DFT results

[DFT (r2SCAN)] monoclinic C4H7BrClNS2 (Cc): heat of formation = -0.16 eV per atom
[DFT (r2SCAN)] cubic Lu3InC (Pm-3m): heat of formation = -0.73 eV per atom
[DFT (PBEsol)] trigonal WTiSi3C5 (P3m1): heat of formation = 0.06 eV per atom
[hybrid DFT (HSE06)] rhombohedral In6AlAs6P (R3m) (remark: doubtful: it includes the strain energy of another functional's geometry): heat of formation = -0.39 eV per atom
[hybrid DFT (HSE06)] monoclinic NbFe2Co8 (C2/m) (remark: doubtful: it includes the strain energy of another functional's geometry): heat of formation = -0.01 eV per atom
[r2SCAN+D3(BJ)] orthorhombic LaSe5 (Cmcm): heat of formation = -0.78 eV per atom
[MS2] AlVO4 (I41/amd): heat of formation = -2.58 eV per atom
[PET-OMAD-S (machine-learned potential)] rocksalt GaSb: heat of formation = 0.03 eV per atom [experiment: GaSb (zincblende, F-43m): formation enthalpy = -44 kJ/mol (298 K)]
[AM05] tetragonal BaMg2Cu3 (P4/mmm) (remark: doubtful: it includes the strain energy of another functional's geometry): heat of formation = 0.10 eV per atom
[SevenNet-l3i5 (machine-learned potential)] monoclinic Pb3Hg2S5 (C2/m): heat of formation = -0.32 eV per atom
[DFT (r2SCAN)] tetragonal FeHf2Si2 (P4/mbm) (remark: doubtful: a missing or small moment may come from starting with too little spin, or none): heat of formation = -0.64 eV per atom
[DFT (PBEsol)] RbTlSc2Te4 (P-6m2): heat of formation = -1.06 eV per atom
[LAK] orthorhombic TiCu3Al (Cmcm) (remark: doubtful: it includes the strain energy of another functional's geometry): heat of formation = -0.20 eV per atom
[PET-MAD-S 1.6 (machine-learned potential)] monoclinic NaHgS (C2/m): heat of formation = -0.75 eV per atom
[RPA@r2SCAN] La2SnBr2 (R-3m): heat of formation = -1.60 eV per atom
[DFT (LDA)] TeSe3O (P1) (remark: doubtful: it includes the strain energy of another functional's geometry): heat of formation = -0.29 eV per atom